NbPtAl (F-43m), temperature: 300, doping: 20 / r2SCAN meta-GGA / Fermi surface complexity factor at 300 K for an electron concentration of 10²⁰ cm⁻³: 3.3 / n-type power factor anisotropy at 300 K (best-axis peak over worst-axis value at the same doping): 1.0 / Fermi surface complexity factor at 300 K for a hole concentration of 10²⁰ cm⁻³: 7.1 / p-type power factor anisotropy at 300 K (best-axis peak over worst-axis value at the same doping): 1.0